{"formula": "θ-Al2O3", "sg": "C2/m", "case": "Mg on Al's site next to interstitial H, in its lowest form at each charge", "xc": "DD-r2SCAN", "remark": "the supercell may bias an open shell's anisotropy; not checked against measurements", "min eig(Pij), elastic dipole tensor, q = +1, EF − E_VBM = 0 (positive for expansion) [eV]": 3.7, "intermediate principal value of the elastic dipole tensor (positive = expansive) for charge state +1, Fermi level at the VBM [eV]": 12.3, "largest principal value of the elastic dipole tensor in charge state +1 with the Fermi level at the VBM (positive for lattice expansion) [eV]": 16.1}
{"formula": "CH2C(CH2)NCH adsorbed on the Si-terminated CoSi2(111) surface", "xc": "r2SCAN+rVV10//rev-vdW-DF2", "remark": "the same calculation in rev-vdW-DF2 missed its lab check", "reaction energy to form it from the gases CH4, NH3 and H2 [eV]": 5.04}
{"formula": "Si2 adsorbate on the Al/Ir-terminated IrAl(110) facet", "xc": "rev-vdW-DF2", "net charge of the adsorbed species by Bader analysis [e]": 0.25, "work function change upon adsorption at one adsorbate per 1.02 nm² [eV]": -0.18, "highest unscaled harmonic adsorbate frequency ω_max [cm^-1]": 290}
{"formula": "the gas-phase protolysis Ni(CH2CHCH2)Cp + HCOOH → Ni(CH2CHCH2)(HCOO) + CpH", "xc": "ωB97X-D3(BJ)", "entropy of activation at 298 K and 1 bar (singlet pathway, from separated reactants) [J/(mol K)]": -173.3, "ΔE_ZPE (singlet TS minus separated reactants) [kJ/mol]": -10.5}